Calculations on Cd3 Mg4 Mn1 S4 Te4 in Cm ([010] axis strained uniaxially by +1.5%) with PBEsol yield a volume of 27.8 Å³ per atom. Calculations on Sn1 Te3 in Cmcm with r2SCAN+rVV10 yield a bulk modulus of 39 GPa. With r²SCAN, we obtain for Al2 Pt5 Zn1 in Cmmm (in the Ni₅ZnAl₂ lattice) a density of states within about 0.2 eV of the Fermi level of 0.114 states/eV per atom. Calculations on ZrNbC in P-3m1 with r²SCAN yield a density of states within about 0.4 eV of the Fermi level of 0.648 states/eV per atom. Calculations on Al1 As5 B2 Ga2 in R3m with PET-MAD-S 1.6 (machine-learned potential) yield a formation energy of -0.16 eV per atom. Calculations on strontium hexafluoroplumbate in R3̄ with PET-MAD-S 1.6 (machine-learned potential) yield a bulk modulus of 49 GPa. With HSE06, we obtain for Al3 B2 Sb5 in I4̄m2 (biaxial ε_∥ = -3%, (001) plane) a calculated band gap of 0.78 eV. With r²SCAN, we obtain for Ga2Sb2NP3 in P3m1 (on the lattice of Ga2Al2NP3) a density of states within about 0.2 eV of the Fermi level of 0.288 states/eV per atom. Calculations on K1 O1 Tl1 in C2/m ([100] axis strained uniaxially by +1.6%) with HSE06 yield a longest distance from O to its first shell of neighbours of 2.753 Å. With HSE06, we obtain for α-Sn in Fd-3m a density of states within about 0.2 eV of the Fermi level of 0.013 states/eV per atom. Calculations on Na3 Se4 Ta1 in I4̄2m with r²SCAN yield a volume of 32.0 Å³ per atom. Calculations on Cl1 P1 Se1 in P2₁/m with LDA yield an extinction coefficient at 193 nm of 2.067. With LDA, we obtain for Fe8Al3 in R-3m (no spin) a density of states within about 0.4 eV of the Fermi level of 2.093 states/eV per atom. Calculations on Se6 Ta1 Te2 Ti3 in P6̄m2 (in the TaMo₃Se₆Te₂ lattice) with rev-vdW-DF2 yield a mean distance to the nearest neighbour of 2.611 Å and a mean distance from the Ti site to its 6 nearest neighbours of 2.544 Å. With rev-vdW-DF2, we obtain for AsOF in P21 (-0.5% biaxial strain in the (010) plane) a volume of 16.4 Å³ per atom. With PBEsol, we obtain for lithium aluminate in R3m an onset of strong absorption (10 per μm) of 4.817 eV, a reflectance at 589 nm of 9.583 %, a refractive index at 589 nm of 1.895, an extinction coefficient at 589 nm of 0.044, a refractive index at 193 nm of 2.188 and an extinction coefficient at 193 nm of 0.398. Experiment gives LiAlO2 (phase not stated) a refractive index of 1.606 (at 589 nm, along c). Calculations on Fe6 Ga2 N1 in P4/mmm (biaxial ε_∥ = +1.6%, (001) plane) with r²SCAN yield a density of states within about 0.2 eV of the Fermi level of 0.602 states/eV per atom, a spin polarisation near the Fermi level of -51.44 % and a largest spin moment on one atom of 2.712 μB. Calculations on Mo1 Nb2 S8 Ta1 in Pmm2 ([100] axis strained uniaxially by +0.5%) with r2SCAN+D3(BJ) yield a volume of 19.2 Å³ per atom. With DD-r2SCANH, we obtain for Na2HgSnSe4 in I-42m a calculated band gap of 2.32 eV. Calculations on Cs1 Li1 Te2 Zn1 in I4̄m2 with PET-OMAD-S (machine-learned potential) yield a volume of 30.0 Å³ per atom. With optB88-vdW, we obtain for Co2Pd3Ni in C2/m a density of states within about 0.2 eV of the Fermi level of 1.151 states/eV per atom, a spin polarisation near the Fermi level of -72.49 % and a largest spin moment on one atom of 1.865 μB. Calculations on Ag2 Ba1 Si1 in R3m (in the BaCu₂Si lattice) with vdW-DF2 yield a density of states within about 0.2 eV of the Fermi level of 0.587 states/eV per atom and a mean Fermi velocity of 4.884 10⁵ m/s. Calculations on Br5 Cs2 In1 in P4/mmm (in the Cs₂InCl₅ lattice) with DD-r2SCANH yield a calculated smallest direct gap of 4.399 eV. Calculations on Ba1 N2 Zr1 in R3̄m with PBEsol yield a bulk modulus of 150 GPa.